Calculated properties

When Ru substituting for Co in CoPd2Al3 [P4/mmm] (1 in 4) is calculated with r2SCAN+rVV10 (remark: doubtful), the net spin moment of the cell is 1.175 μB. When AgCuAlInTe4 [I-4] is calculated with r²SCAN, the density is 5.614 g/cm³, the mean distance to the nearest neighbour is 2.643 Å, the lattice constant a is 6.236 Å, the lattice constant c is 12.53 Å, the mean distance from Al to its 4 nearest neighbours is 2.648 Å and the mean distance from In to its 4 nearest neighbours is 2.837 Å. We ran HSE06 on the (001) surface of MnFeGe [Pnma] (11.2 Å film) and found that its calculated band gap is 0.00 eV. When a two-dimensional (2D) nanosheet of TiSnPtS₆ [#146] (3-layer slab) is calculated with mTASK (remark: doubtful: the cells may differ in a second way, such as a distortion that only some of them made, so their differences needn't come from the stated change), the electron affinity is 5.09 eV. When a Ga_Zn center in cubic antiperovskite Fe₃ZnC (site fraction 1/8) is calculated with r2SCAN+rVV10, the substitution energy is -0.31 eV. We ran r²SCAN on Mg2CdSe3 [C2/m] (remark: doubtful: a label or description may not fit the structure that was computed) and found that its energy of mixing from CdSe and MgSe in the P3121 structure is 21.05 meV/atom. When VPdAg [#15] is calculated with HSE06, the calculated band gap is 0.00 eV. We ran r²SCAN on Mg₆RhBi₂ [#189] and found that its lattice constant a is 8.125 Å, its lattice constant c is 3.583 Å, its density is 5.404 g/cm³, its mean distance to the nearest neighbour is 2.798 Å and its shortest distance between two atoms is 2.620 Å. When elpasolite Rb₂NaCuF₆ is calculated with PBEsol+SOC, the largest spin moment on one atom is 1.072 μB and the largest orbital moment on one atom, in size is 0.096 μB. When a P_O center in La₂C₂N₄O [#15] (site fraction 1/6) is calculated with vdW-DF-C09 (remark: doubtful: it includes the strain energy of another functional's geometry), the substitution energy is 7.75 eV. When a Cr_Si center in SiN₂ [#205] (site fraction 1/16) is calculated with PBEsol, the net spin moment of the cell is 2 μB and the largest spin moment on one atom is 1.822 μB. We ran HSE06 on a neutral La vacancy in LaAu2Zn2 [I4/mmm] (25-atom cell, from the pure elements) (remark: doubtful: it includes the strain energy of another functional's geometry) and found that its formation energy is 3.74 eV.